Sr2Ti2O5 (space group P4/mmm, no. 123) was studied in DFT (r2SCAN), where its mean atomic volume equals 13 Å³/atom.

Interstitial oxygen (O_i) in baddeleyite-type TiO2 was studied in r²SCAN with HSE06 band edges, where its unpaired-spin count for q = +2 equals 0.00, its unpaired-spin count for q = +1 equals 1, its unpaired-spin count for q = 0 equals 0.00 and its unpaired-spin count for q = -2 equals 0.00.

HfTi2Pt4Sb4(110) (space group I-42m, no. 121) (terminated by HfPt2Sb2 over Pt, from the bulk band edges) was studied in hybrid DFT (HSE06), where its conduction band minimum below the vacuum level equals 3.5 eV.

Substitutional nitrogen on the sulfur site (N_S) in HgCdS2 (space group Pmn2_1, no. 31) (at (0, 0.42, 0.12) on Wyckoff site 2a, growth optimized to form this defect) was studied in r²SCAN+rVV10 with HSE06 band edges, where its formation energy E_f of the defect with charge +3 for a Fermi level at the top of the valence band equals 3.26 eV, its formation energy E_f of the defect with charge +2 for a Fermi level at the top of the valence band equals 3.38 eV and its formation energy E_f of the defect with charge -1 for a Fermi level at the top of the valence band equals 4.67 eV.

Na2Zn(OH)4(010) (space group P2_1/c, no. 14) (terminated by H over Na, H (out of OH2), O, OH (out of OH2) and OH, from the bulk band edges) was studied in hybrid DFT (HSE06), where its conduction band minimum below the vacuum level equals 0.5 eV.

Within DFT (r2SCAN), the (101) surface of CaPdSn (space group Pnma) (ending in Ca over Pd, Ca and Sn) is found to have an outward shift δz of outer Ca atoms with respect to mid-slab of -0.09 Å.

Nb2O5(001) (space group C2, no. 5) (terminated by O over Nb) was studied in DFT (r2SCAN), where its outward shift δz of outer O atoms with respect to mid-slab equals -0.23 Å.

Within r²SCAN with HSE06 band edges, substitutional silicon on the nitrogen site (Si_N) in Ca4(CN2)N2 (space group Pnma, no. 62) (4c site at fractional coordinates (0.45, 0.25, 0.13), growth optimized for forming this defect) (remark: further charges may be stable) is found to have a formation energy E_f of the defect with charge 0 for a Fermi level at the top of the valence band of 4.64 eV and a formation energy E_f of the defect with charge -1 for a Fermi level at the top of the valence band of 5.29 eV.

Substitutional lithium on the strontium site (Li_Sr) in Sr2Bi2O7 (space group Imma, no. 74) (on the 4a site, fractional coordinates 0, 0, 0) was studied in DD-RSH-CAM, where its (+/0) CTL above the VBM equals 1.55 eV, its donor ionization energy (+/0) equals 1.10 eV, its acceptor ionization energy (0/-) equals 2.00 eV and its (0/-) CTL below the CBM equals 0.65 eV.

Within r²SCAN with HSE06 band edges, F on Se's site in YAgSe2 (space group P212121) (site 4a at 0.23 0.99 0.53) is found to have a (+/-) CTL above the VBM of 1.20 eV and a (+/-) CTL below the CBM of 0.85 eV.

Within DFT (r2SCAN), TiAl3(118) (space group I4/mmm, no. 139) (terminated by TiAl3 over TiAl3) is found to have a work function of 4.3 eV.

Substitutional carbon on the arsenic site (C_As) in skutterudite CoAs3 (growth conditions giving the lowest defect formation energy) was studied in r²SCAN with HSE06 band edges, where its formation energy E_f of the defect with charge 0 for a Fermi level at the top of the valence band equals 3.50 eV and its formation energy E_f of the defect with charge -1 for a Fermi level at the top of the valence band equals 3.50 eV.

Interstitial rhodium (Rh_i) in RhSbS3 (space group Pnma, no. 62) was studied in r²SCAN with HSE06 band edges (remark: further charges may be stable), where its (3+/2+) CTL above the VBM equals 0.41 eV, its (3+/2+) CTL below the CBM equals 0.83 eV, its (2+/0) CTL above the VBM equals 0.59 eV, its (2+/0) CTL below the CBM equals 0.66 eV, its acceptor ionization energy (0/-) equals 0.69 eV and its (0/-) CTL below the CBM equals 0.56 eV.

Within r²SCAN+rVV10, K3BS3(001) (space group P2_1/c, no. 14) (terminated by K over KS) is found to have a directionally averaged tensile surface stress of 0.3 N/m.

The fluorine–boron complex (F_i–B_Si) in 4H-SiC (space group P6_3mc, no. 186) was studied in DFT (r2SCAN) (remark: B_Si–F_i can rearrange into a lower defect), where its metastable acceptor ionization energy (0/-) equals 2.23 eV and its metastable (-/2-) CTL above the VBM equals 1.26 eV.

La on Sr's site in Sr2Bi2O2Se3 (space group C2/m) was studied in r²SCAN with HSE06 band edges, where its no-phonon line energy for hole trapping by the defect in charge state -1 equals 1.38 eV, its structural relaxation energy after a defect of charge -1 captures a hole equals 0.88 eV, its mean energy of the phonons coupled to hole capture by a centre of charge -1 equals 14 meV, its Huang–Rhys factor (lower bound) for hole capture in the -1 charge state equals 63.1 and its classical nonradiative hole-trapping barrier (defect charge -1 before capture) equals 0.07 eV.

Substitutional arsenic on the selenium site (As_Se) in marcasite-type FeSe2 was studied in r²SCAN with HSE06 band edges (remark: further charges may be stable), where its luminescence band width at room temperature for capture of an electron by the defect with charge 0 equals 0.27 eV.

Migration of the titanium interstitial in BeO (wurtzite, q=+2, unpaired electrons: 2) was studied in RPA+ on r²SCAN's orbitals (remark: this method missed its lab check), where its migration barrier in the (0 0 1) plane equals 1.07 eV.

Within r²SCAN+rVV10, the (011) surface of SbN2F5 (space group Immm) (ending in F over F and SbF, from the bulk band edges) is found to have a conduction band minimum below the vacuum level of 5.8 eV.

Within hybrid DFT (HSE06), silver at an interstitial site (Ag_i) in bixbyite Y2O3 (remark: further charges may be stable) is found to have a (3+/2+) CTL above the VBM of 0.38 eV, a (3+/2+) CTL below the CBM of 5.27 eV, a (2+/+) CTL above the VBM of 0.83 eV, a (2+/+) CTL below the CBM of 4.82 eV, a (+/-) CTL above the VBM of 4.80 eV and a (+/-) CTL below the CBM of 0.85 eV.

Within r²SCAN with HSE06 band edges, hydrogen at an interstitial site (H_i) in SrTiN2 (space group P4/nmm, no. 129) is found to have a (+/0) CTL above the VBM of 1.95 eV and a donor ionization energy (+/0) of 0.01 eV.

Within r²SCAN+rVV10, Ba2RuIrSi2 (space group P-4m2, no. 115) is found to have a DOS at EF with SOC of 0.46 per eV per atom.

The (-121) surface of Li4TeO5 (space group P-1) (ending in 0.5 O (out of Li4TeO5) over Li4TeO4.5 (out of Li4TeO5) and Li4TeO5, from the bulk band edges) was studied in hybrid DFT (HSE06), where its conduction band minimum below the vacuum level equals 3.6 eV.

Within DFT (r2SCAN), La2Pd4InSn3(100) (space group P-4m2, no. 115) (terminated by LaPd2Sn2 over LaPd2InSn and, on the other side, terminated by LaPd2InSn over LaPd2Sn2) is found to have a γ_avg of 1.08 J/m2 and a mean direction-averaged surface stress (tensile positive) of 1.4 N/m.